crystal & space group & method & result \\
\hline
orthorhombic Mn3 O8 V1 & #36 & r2SCAN+U & rms displacement along one axis at 298 K (Mn) 0.057 Å; rms displacement along one axis at 298 K (V) 0.062 Å; rms displacement along one axis at 298 K (O) 0.068 Å \\
CsBiNb2O7 & Pmc21 & DFT-r2SCAN & rms displacement along one axis at 298 K (Cs) 0.135 Å; rms displacement along one axis at 298 K (Bi) 0.090 Å; rms displacement along one axis at 298 K (Nb) 0.070 Å; rms displacement along one axis at 298 K (O) 0.099 Å \\
orthorhombic Co1 O4 P1 & #20 & r2SCAN+U & rms displacement along one axis at 298 K (Co) 0.130 Å; rms displacement along one axis at 298 K (P) 0.125 Å; rms displacement along one axis at 298 K (O) 0.157 Å \\
orthorhombic Co1 Fe1 S2 & #39 & r2SCAN+rVV10 & rms displacement along one axis at 298 K (Co) 0.108 Å; rms displacement along one axis at 298 K (Fe) 0.100 Å; rms displacement along one axis at 298 K (S) 0.104 Å \\
orthorhombic Ag1 Sc1 Se2 & #19 & DFT-r2SCAN & rms displacement along one axis at 298 K (Ag) 0.183 Å; rms displacement along one axis at 298 K (Sc) 0.104 Å; rms displacement along one axis at 298 K (Se) 0.102 Å \\
orthorhombic O9 P3 Y1 & #20 & DFT-r2SCAN & rms displacement along one axis at 298 K (Y) 0.073 Å; rms displacement along one axis at 298 K (P) 0.076 Å; rms displacement along one axis at 298 K (O) 0.110 Å \\
tetragonal Ag1 Cu2 Mn1 S4 & #121 & DFT-r2SCAN & rms displacement along one axis at 298 K (Ag) 0.166 Å; rms displacement along one axis at 298 K (Cu) 0.141 Å; rms displacement along one axis at 298 K (Mn) 0.117 Å; rms displacement along one axis at 298 K (S) 0.127 Å \\
monoclinic Mg3 O4 Zn1 & #8 & DFT-r2SCAN & rms displacement along one axis at 298 K (Mg) 0.077 Å; rms displacement along one axis at 298 K (Zn) 0.080 Å; rms displacement along one axis at 298 K (O) 0.078 Å \\
triclinic Al2 Mn1 S1 Se3 & #1 & DFT-r2SCAN & rms displacement along one axis at 298 K (Mn) 0.118 Å; rms displacement along one axis at 298 K (Al) 0.103 Å; rms displacement along one axis at 298 K (Se) 0.106 Å; rms displacement along one axis at 298 K (S) 0.107 Å \\
rhombohedral Fe1 Ni1 O3 & #146 & r2SCAN+U & rms displacement along one axis at 298 K (Ni) 0.063 Å; rms displacement along one axis at 298 K (Fe) 0.059 Å; rms displacement along one axis at 298 K (O) 0.070 Å \\
BaAg2GeS4 & I222 & DFT-r2SCAN & rms displacement along one axis at 298 K (Ag) 0.168 Å; rms displacement along one axis at 298 K (Ba) 0.116 Å; rms displacement along one axis at 298 K (Ge) 0.098 Å; rms displacement along one axis at 298 K (S) 0.113 Å \\
α-quartz-type GaAsO4 & P3121 & DFT-r2SCAN & rms displacement along one axis at 298 K (Ga) 0.090 Å; rms displacement along one axis at 298 K (As) 0.085 Å; rms displacement along one axis at 298 K (O) 0.114 Å \\